First-principles data

Crystal & Symmetry & Theory & net magnetic moment μ [Bohr magnetons per atom] \\
\hline
CuBe$_4$O$_5$ & P4$_2$/mmc & r2SCAN+U & 0.00 \\
LiMgCdAlTe$_4$ & I$\bar{4}$ & r2SCAN+rVV10 & 0.00 \\